Simulation summary

crystal & space group & system & functional & result \\
\hline
ilmenite-type MgSnO$_{3}$ & - & at 600 K & r2SCAN & κ$_{L}$ along a 6.3 W m⁻¹ K⁻¹; b-axis lattice thermal conductivity 6.3 W m⁻¹ K⁻¹; κ$_{L}$ along c 5.9 W m⁻¹ K⁻¹ \\
cubic double perovskite Ba$_{2}$MgWO$_{6}$ & - & - & r2SCAN & closest W–O contact distance 1.93 Å; closest Mg–O contact distance 2.13 Å; closest Ba–O contact distance 2.87 Å \\
cubic BaPtSn intermetallic & P2$_{1}$3, No. 198 & - & PBEsol+SOC & plasma energy ħω_p 2.1 eV; root-mean-square Fermi velocity 0.48 ×10⁶ m/s; logarithmic average phonon frequency ω$_{log}$ 7.7 meV; coupling-weighted RMS phonon energy 10 meV; λ⟨ω²⟩ 19 meV²; phonon energy ħω where cumulative λ(ω) reaches λ/2 8.1 meV \\
Sr2PtTiO6 & P21/c & at 300 K & r2SCAN & force from third-order IFCs as % of that from second-order IFCs at classical thermal displacements 15; 4ph percentage of the scattering rate of heat-carrying modes 12; coherence contribution to lattice thermal conductivity in percent 16 \\